First-principles data

Formula, Space group, System, Theory, Remark, Result, observed
rutile SnO₂, -, -, G0W0@r2SCAN (with r2SCAN's spin-orbit coupling added), -, calculated least direct gap by G0W0 with spin-orbit coupling 3.31 eV; calculated excess of the least direct gap over the band gap by G0W0 with spin-orbit coupling 0.00 eV, -
MgGeAs₂, I4̄2d, (103) surface, DFT-PBEsol, -, surface energy 0.69 J/m2, -
thallium yttrium oxide (TlY₃O₆), Ia3̄, -, DFT-HSE06, -, volume 14.8 Å³/atom, -
K₂Hf(BO₃)₂, R3̄m, (0001) surface, DFT-r2SCAN, -, surface energy 0.24 J/m2, -
SbO(AsO₄), P2₁2₁2₁, -, DFT-HSE06, -, calculated least direct gap 3.99 eV; calculated band gap with spin-orbit coupling 3.97 eV, -
Cu₂GeTe₃, Imm2, (031) surface, r2SCAN+rVV10, -, surface energy 0.49 J/m2, -
SrLaZnRuO₆, P2₁, (011) surface, DFT-r2SCAN, -, surface energy 1.17 J/m2, -
SrAlGeH, P3m1, -, DFT-HSE06, -, calculated band gap 1.22 eV, -
ordered Ba₀.₅Ca₀.₅Sn, Amm2, -, DFT-r2SCAN, -, bulk modulus 33 GPa, -
mercury cadmium vanadium oxide (Hg₁₂Cd₁₁VO₂₄), C2/m, (101̄) surface, DFT-r2SCAN, -, surface energy 0.76 J/m2, -
monoclinic RbTaO3, C2/m, -, r2SCAN+rVV10, -, calculated least direct gap 4.22 eV, -
hafnium nitride (Hf₇N₈), P1̄, (12̄0) surface, DFT-r2SCAN, -, surface energy 1.61 J/m2, -
copper cadmium aluminum sulfide (CuCdAlS₃), C222₁, (011) surface, r2SCAN+rVV10, -, semilocal ionisation energy 5.52 eV; semilocal electron affinity 4.00 eV, -
ZnMnSi2O6, P21/c, (120) surface, r2SCAN+U, -, surface energy 1.05 J/m2, -
Nd₄O₄Se₃, Amm2, -, DFT-r2SCAN, -, density 6.60 g/cm³; energy above competing phases -19 meV/atom, density = 6.86 g/cm³ (X-ray density)
ScCu₃ intermetallic, I4/mmm, (112) surface, "BEEF-vdW, on RPBE's structures", -, adsorption energy of S by BEEF-vdW -2.64 eV, -
La₂Cu₂Ga intermetallic, Immm, -, DFT-r2SCAN, -, volume 22.0 Å³/atom, -
K3ScV2O8, P-3m1, -, DFT-HSE06, -, calculated least direct gap 4.80 eV, -
Cu2InBSe4, I-4, neutral Cu vacancy, r2SCAN+rVV10 with the RPA's correction, -, energy of a vacancy of Cu with the RPA's correction 0.48 eV, -
ordered InTe₀.₅Se₀.₅, P3̄m1, -, r2SCAN+rVV10, -, shear modulus 14 GPa; Young's modulus 36 GPa, -
BaTiTeO₆, P312, -, DFT-r2SCAN, -, elongation of the equilibrium shape 1; flatness of the equilibrium shape 1.173; share of the equilibrium shape on its main form of face 36 %; mean surface energy of the equilibrium shape 0.81 J/m²; formation energy of a 5 nm particle -2.354 eV per atom; sphericity of the equilibrium shape 0.93, -
dolomite-type SrSn(BO₃)₂, -, Al interstitial (Alᵢ), "r2SCAN, against HSE06's band edges", -, "defect's donor level, below the conduction-band bottom 1.75 eV; defect's acceptor level, above the valence-band top 4.02 eV; defect's deepest level, from the nearer band edge 2.18 eV", -
hafnium aluminum carbide (Hf₄AlC₃), P6₃/mmc, -, DFT-r2SCAN, -, density 11.07 g/cm³; energy above competing phases 1 meV/atom; cohesive energy 7.48 eV/atom; states at Fermi level 0.16 per eV per atom, -
Cs24Cr7O25(SeO3), P1, -, DFT-HSE06, the magnetic order is undecided, largest atomic moment 1.49 μB; magnetisation 0.02 T; lead of parallel spins over the best other order -27 meV per magnetic atom, -